Crystal	Symmetry	System	Functional	Result
ZrAl7Cu8O16	R-3m	-	B3LYP	volume 10.8 Å³/atom
Hf4AlN3	P63/mmc	boron in an interstitial position (B_i)	r2SCAN	binding energy of one added B atom -0.49 eV; volume that one added B atom takes up -2.4 Å³; change of the cell's net moment with one B atom added 0.00 μB
ZnBeGe2N4	I-4	Ni on Ge's site	the study of a defect (r²SCAN, against HSE06's band edges)	defect's formation energy in mid-gap, under the growth that favours it 4.08 eV; defect's formation energy in mid-gap on its cheapest site, under the growth that favours it 3.98 eV
InPd3Ti	P4/mmm	-	r2SCAN	net moment 0.00 μB/atom
PdSi64	P-43m	copper in an interstitial position (Cu_i)	the study of a defect (r²SCAN, against HSE06's band edges)	defect's formation energy in mid-gap, under the growth that favours it 1.32 eV; interstitial's formation energy in mid-gap, from its element 1.22 eV
Mg3TeSe2	Cc	-	r2SCAN	density 3.47 g/cm³; energy above competing phases 16 meV/atom; cohesive energy 3.40 eV/atom
InCa3N3	P63/m	-	r2SCAN	energy of formation -0.74 eV/atom
Ca3Cu2Al7	R-3m	-	r2SCAN	bulk modulus 72 GPa